| Crystal | Space group | System | Functional | Remark | Result |
|---|---|---|---|---|---|
| rutile TiO2 | No. 136 | F-for-O substitution next to a Mg-for-Ti substitution, spin-1/2 center with charge 0 and roughly C1 symmetry | r2SCAN on HSE06 geometries | this charge is never the stable one | net spin on all the F atoms 0.00 electrons; net spin on all the Mg atoms 0.00 electrons; net spin on all the O atoms 1.08 electrons; net spin on all the Ti atoms -0.07 electrons |
| Si2N2O | Cmc21 | F on O's site next to O on N's site, charge +1, spin 1/2, about C1 symmetry | PBEsol on HSE06 geometries | this charge is never the stable one | net spin on all the F atoms 0.12 electrons; net spin on all the N atoms 0.15 electrons; net spin on all the O atoms 0.15 electrons; net spin on all the Si atoms 0.57 electrons |
| ZrHfO4 | No. 7 | F-for-O substitution next to an Y-for-Hf substitution, polar orthorhombic phase, alternating Hf/Zr (001) layers, charge state +1, S = 1/2, O site coordinated by 2 Hf and 1 Zr (average distance 2.11 Å), approximately C1 symmetry | HSE06 | a lower, rearranged state exists | net spin on all the F atoms 0.00 electrons; net spin on all the Hf atoms -0.01 electrons; net spin on all the O atoms 1.04 electrons; net spin on all the Y atoms 0.00 electrons; net spin on all the Zr atoms -0.03 electrons |
| MgO | Fm-3m | F on O's site next to Ti on Mg's site, charge +1, spin 1, about C4v symmetry | HSE06 | - | net spin on all the F atoms 0.05 electrons; net spin on all the Mg atoms 0.05 electrons; net spin on all the O atoms 0.21 electrons; net spin on all the Ti atoms 1.68 electrons |
| hafnon (HfSiO4) | - | F-for-O substitution next to an O vacancy, 0 charge state, S = 1/2, symmetry close to Cs | PBEsol on HSE06 geometries | this charge is never the stable one | net spin on all the F atoms 0.06 electrons; net spin on all the Hf atoms 0.27 electrons; net spin on all the O atoms 0.26 electrons; net spin on all the Si atoms 0.41 electrons |
| monoclinic ZrO2 | No. 14 | F-for-O substitution next to a N-for-O substitution, +1 charge state, spin-1/2, at O sites with 3 and 3 Zr neighbors at average distances of 2.09 and 2.09 Å respectively, near-C1 symmetry | r2SCAN on HSE06 geometries | this charge is never the stable one | net spin on all the F atoms 0.00 electrons; net spin on all the N atoms 0.83 electrons; net spin on all the O atoms 0.18 electrons; net spin on all the Zr atoms -0.01 electrons |
| monoclinic HfO2 | - | F-for-O substitution next to a Nb-for-Hf substitution, S = 1/2 center of charge +1 and roughly C1 symmetry, on the O site coordinated by 3 Hf at 2.08 Å on average | PBEsol on HSE06 geometries | - | net spin on all the F atoms 0.04 electrons; net spin on all the Hf atoms 0.05 electrons; net spin on all the Nb atoms 0.72 electrons; net spin on all the O atoms 0.19 electrons |
| wurtzite GaN | P63mc | F on N's site next to Zn on Ga's site, charge 0, spin 1/2, about C1 symmetry | HSE06 | this charge is never the stable one | net spin on all the F atoms 0.13 electrons; net spin on all the Ga atoms 0.50 electrons; net spin on all the N atoms 0.34 electrons; net spin on all the Zn atoms 0.03 electrons |